Calculated properties

At the r²SCAN level, Pb4HgPd (#97) (-1% uniaxial deformation along [001]) shows an average lateral strain of 0.419 %.
According to r²SCAN, CuRuNb2 (#123) (-2% uniaxial deformation along [001]) has an average lateral strain of 0.843 %.
At the GGA-PBEsol level, HfTaAl3C4 (P-6m2) (-0.8% uniaxial strain along [1-100]) shows an average lateral strain of 0.218 %.
According to GGA-PBE, PtLiF6 (#148) (-0.5% uniaxial deformation along [0001]) has an average lateral strain of 0.223 %.
According to GGA-PBEsol, Ga2InScO6 (#146) (-1% uniaxial deformation along [1-100]) has an average lateral strain of 0.359 %.
According to GGA-PBEsol, MoGeC2 (#156) (+3% uniaxial deformation along [0001]) has an average lateral strain of -0.823 %.
According to GGA-PBE, MoRe2O9 (#123) (-3% uniaxial deformation along [110]) has an average lateral strain of 1.033 %.
According to GGA-PBEsol, MoHfN2 (#187) (+1.6% uniaxial deformation along [1-100]) has an average lateral strain of -0.656 %.
At the GGA-PBE level, Y3Si6N11 (P4bm) (-1% uniaxial strain along [001]) shows an average lateral strain of 0.141 %.
At the GGA-PBE level, AlIn2P3 (#156) (+0.8% uniaxial deformation along [0001]) shows an average lateral strain of -0.173 %.
According to GGA-PBE, GaIn3As4 (#160) (+1.2% uniaxial deformation along [0001]) has an average lateral strain of -0.254 %.
According to GGA-PBE, Ru9Nb2Ta (#123) (-2.4% uniaxial deformation along [110]) has an average lateral strain of 0.688 %.